First-principles data

With r2SCAN+U, we obtain for orthorhombic Mo<sub>3</sub>Fe<sub>2</sub>Li<sub>2</sub>O<sub>12</sub> [Pbcn] a formation enthalpy of -1.98 eV/atom.

Calculations on trigonal Mn<sub>2</sub>PbRbCl<sub>8</sub> [P-3] with r2SCAN+U+rVV10 yield a formation enthalpy of -1.47 eV/atom.

With r2SCAN+rVV10, we obtain for FrRbAg2Po2 [P-3m1] a formation enthalpy of -0.59 eV/atom.

Calculations on tetragonal Cu<sub>4</sub>BaAs<sub>3</sub> [P4/mmm] with r²SCAN yield a formation enthalpy of -0.39 eV/atom.

With r²SCAN, we obtain for CaC2-type strontium dicarbide a formation enthalpy of -0.14 eV/atom. Experimentally, it has a formation enthalpy of -84.5 kJ/mol, or -0.292 eV/atom (tetragonal, 298 K).

With r²SCAN, we obtain for monoclinic PtFe<sub>2</sub> [C2/m] a formation enthalpy of -0.21 eV/atom.

With r²SCAN, we obtain for tetragonal Ni<sub>2</sub>Nb [I4/mmm] a formation enthalpy of -0.23 eV/atom.

Calculations on orthorhombic CoMgY [Cmcm] with r²SCAN yield a formation enthalpy of -0.11 eV/atom.